First-principles data

With transition-state theory on ωB97M-V//r2SCAN+rVV10, we obtain for Mo(CO)6 adsorbed on a full inhibitor layer of (dimethylamino)trimethylsilane (bound by SiMe3(NMe2) + H* → SiC3H9* + C2H7N; 2.8 per nm²), less one molecule per cell, on amorphous SiO2 surface with an OH density of 4.1 nm⁻² (supercell area 1.45 nm², p_gas = 10 Pa) (remark: not checked against measurements; one patch of a glass that a learned potential made; the slab has a lower form; with estimated vibrations) a log10(equilibrium coverage) of the molecularly adsorbed species at 250 °C, as a fraction of sites and with reactions neglected of -7.0.
With transition-state theory on rev-vdW-DF2//r2SCAN+rVV10, we obtain for tricarbonyl(trimethylenemethane)ruthenium adsorbed on a full inhibitor layer of ethanethiol (bound by EtSH → C2H5S* + ½ H2; 6.3 per nm²), less one molecule per cell, on bare Ru(0001) (1.57 nm² cell, gas at 10 Pa) (remark: not checked against measurements; with estimated vibrations) a log10(equilibrium coverage) of the molecularly adsorbed species at 250 °C, as a fraction of sites and with reactions neglected of -10.8.
Calculations on MoCl5 adsorbed on a full inhibitor layer of pinacolborane (bound by HBpin + H* → BC6H12O2* + H2; 1.7 per nm²) on amorphous Si3N4 surface with 4.3 NH2 nm⁻² and 4.3 NH nm⁻² (supercell area 1.16 nm², p_gas = 10 Pa) with transition-state theory on HSE06-D3(BJ)//r2SCAN+rVV10 (remark: not checked against measurements; its electronic state is in doubt; one patch of a glass that a learned potential made; the slab has a lower form; with estimated vibrations) yield a log10(equilibrium coverage) of the molecularly adsorbed species at 400 °C, as a fraction of sites and with reactions neglected of -7.7.
With transition-state theory on rev-vdW-DF2//r2SCAN+rVV10, we obtain for tetrakis(dimethylamido)hafnium adsorbed on a full inhibitor layer of pyridine (bound by pyridine → C5H4N* + ½ H2; 4.5 per nm²) on clean (100) surface of TiN (supercell area 1.78 nm², p_gas = 10 Pa) (remark: not checked against measurements; with estimated vibrations) a log10(equilibrium coverage) of the molecularly adsorbed species at 250 °C, as a fraction of sites and with reactions neglected of -10.6.
With transition-state theory on rev-vdW-DF2//r2SCAN+rVV10, we obtain for bis(tert-butylimido)bis(dimethylamido)molybdenum adsorbed on a full inhibitor layer of butanal (bound by butanal → C4H7O* + ½ H2; 4.0 per nm²) on clean (110) surface of tungsten (supercell area 1.48 nm², p_gas = 10 Pa) (remark: not checked against measurements; with estimated vibrations) a log10(equilibrium coverage) of the molecularly adsorbed species at 250 °C, as a fraction of sites and with reactions neglected of -11.3.
Calculations on bis(cyclopentadienyl)cobalt adsorbed on a full inhibitor layer of butanethiol (bound by BuSH → C4H9S* + ½ H2; 6.1 per nm²), less one molecule per cell, on bare Cu(111) (1.48 nm² cell, gas at 10 Pa) with transition-state theory on r2SCAN+rVV10 (remark: not checked against measurements; with estimated vibrations) yield a log10(equilibrium coverage) of the molecularly adsorbed species at 250 °C, as a fraction of sites and with reactions neglected of -7.4.
With transition-state theory on r2SCAN+rVV10, we obtain for methoxo(methyl)bis(methylcyclopentadienyl)hafnium adsorbed on Cu2O(100) with 5.6 bridging OH/nm² (model of native copper oxide) (supercell area 1.43 nm², p_gas = 10 Pa) (remark: not checked against measurements) a log10(equilibrium coverage) of the molecularly adsorbed species at 250 °C, as a fraction of sites and with reactions neglected of -4.7.
Calculations on tricarbonyl(cycloheptatriene)molybdenum adsorbed on a full inhibitor layer of (dimethylamino)trimethylsilane (bound by SiMe3(NMe2) + H* → SiC3H9* + C2H7N; 2.7 per nm²) on amorphous Al2O3 surface with an OH density of 7.2 nm⁻² (supercell area 1.11 nm², p_gas = 10 Pa) with transition-state theory on optB88-vdW//r2SCAN+rVV10 (remark: not checked against measurements; one patch of a glass that a learned potential made; the slab has a lower form; with estimated vibrations) yield a log10(equilibrium coverage) of the molecularly adsorbed species at 250 °C, as a fraction of sites and with reactions neglected of -5.1.